DFT results

When substitutional N on the O site plus added H near the a-SiO₂/a-InGaZnO₄ heterointerface (interface model 2) (d_int = 1.8 Å (in a-SiO₂, from interface #1)) is calculated with HSE (remark: one site in one model; includes a wider rearrangement of the stack; the passivant doesn't stay bonded at the defect; not checked against measurements), the binding energy with respect to atomic H (positive = exothermic binding), q = +3 → +3 is 5.31 eV.